First-principles data

non-crystalline SiOₓ of composition x = 1.75 (Si₄₀O₇₀ cell), reaction Si-Si + H2 → Si-H + H-Si of one molecule with one Si-Si bond, reactants, molecule in place by a typical 2.35 Å Si–Si bond, attacked Si bonded to 3 O and 1 Si, the Si that leaves bonded to 3 O and 1 Si at 105°, 112° and 116° to the bond | r2SCAN+rVV10 (remark: the glass is a bond-switching model) | Bader charge of the attacked Si 2.54 e | Bader charge of the leaving Si 2.44 e | Bader charge of the molecule's attacking H 0.01 e | Bader charge of the transferred H 0.00 e